Relaxed structures from a DFT study of one N2 molecule in amorphous SiOₓ with x = 1.5 (modelled as Si44O66)

They can include metastable forms, forms that only their symmetry keeps from distorting, and reference structures, such as a clean host or a free molecule. Many lattices were held, and may come from another functional. Learned potentials proposed many of the starting structures, and made any amorphous part.

A cell of the film with one added N2 (2 N, 66 O and 44 Si atoms), relaxed in r2SCAN+rVV10:
112
Lattice="12.3259 -0.014 -0.1018 -0.0141 12.1169 -0.0918 -0.1019 -0.0921 11.9295" pbc="T T T"
Si 10.459 4.613 -0.062
O 10.6 8.203 -0.099
O 0.137 1.228 0.017
O 4.191 2.415 0.129
O 3.391 9.733 0.449
O 11.35 3.448 0.577
Si 3.295 3.664 0.661
Si 6.339 11.147 0.747
Si 8.676 5.616 1.063
Si 12.128 2.164 1.184
Si 8.489 10.322 1.169
O 8.833 2.004 1.376
Si 7.437 2.866 1.4
O 0.161 7.074 1.396
Si 5.697 7.523 1.361
Si 4.713 9.622 1.415
O 4.302 4.692 1.453
O 7.748 4.423 1.728
O 9.415 11.56 1.702
O 6.146 0.266 1.905
O 2.693 6.778 2.046
O 11.209 1.326 2.231
Si 1.63 3.273 2.239
O 8.865 6.754 2.225
Si 4.167 6.088 2.32
Si 9.635 0.958 2.35
Si 1.165 6.401 2.448
O 1.047 4.792 2.476
O 8.297 9.298 2.454
Si 7.677 7.803 2.635
Si 6.189 1.567 2.843
O 4.313 10.011 2.954
O 4.665 1.923 3.207
N 10.769 4.548 3.347
O 2.277 2.789 3.674
N 10.656 5.524 3.869
O 0.751 6.968 3.9
O 7.035 1.207 4.204
O 7.255 7.555 4.175
Si 3.746 2.602 4.346
O 2.265 9.044 4.274
Si 8.658 1.386 4.437
Si 3.668 9.82 4.413
Si 4.481 5.616 4.616
O 8.877 2.974 4.763
O 4.433 3.978 4.817
Si 1.415 7.898 5.051
O 3.354 11.236 5.108
Si 6.613 6.47 5.209
O 4.701 8.952 5.325
O 7.681 5.279 5.43
O 3.706 1.669 5.645
O 9.117 0.493 5.711
Si 8.602 4.052 5.953
O 0.266 8.622 5.953
Si 2.906 6.523 6.184
Si 3.579 0.227 6.342
O 10.064 4.66 6.372
O 6.365 7.332 6.584
Si 5.085 8.31 6.785
O 2.128 5.255 6.865
O 7.38 11.181 6.991
O 4.888 11.983 7.097
Si 8.61 0.129 7.208
O 10.95 7.093 7.202
O 2.302 0.349 7.348
O 3.796 7.433 7.263
Si 12.049 8.271 7.339
Si 10.697 5.542 7.575
O 1.337 2.85 7.722
O 5.454 9.497 7.805
Si 5.985 11.028 7.793
Si 7.658 3.062 7.86
O 6.016 3.161 7.925
O 8.113 1.49 7.951
O 12.103 4.884 8.021
O 9.794 11.598 7.96
Si 1.331 4.452 8.054
O 11.443 9.575 8.055
O 0.994 7.741 8.302
Si 2.151 1.605 8.371
O 3.654 2.127 8.678
O 9.601 5.524 8.754
Si 10.648 10.662 8.948
Si 4.865 3.147 9.079
O 4.215 4.634 9.259
O 6.296 11.491 9.308
Si 8.558 4.499 9.483
O 1.412 1.131 9.717
Si 2.728 5.02 9.839
Si 1.682 7.863 9.762
O 11.665 11.61 9.761
O 2.501 9.242 9.875
O 7.347 5.467 10.023
O 2.676 6.627 10.032
O 9.684 9.902 10
O 3.939 11.35 10.421
Si 0.563 0.217 10.743
O 9.432 3.839 10.695
Si 5.468 11.908 10.65
O 8.095 7.964 10.788
O 0.5 7.846 10.86
Si 2.813 10.353 11.007
Si 5.396 2.109 11.068
O 11.343 5.662 11.217
Si 7.387 6.554 11.24
O 2.517 4.312 11.294
Si 9.26 9.003 11.282
O 1.479 11.196 11.313
O 5.869 6.932 11.715
Si 11.774 7.137 11.749
O 6.732 2.684 11.815
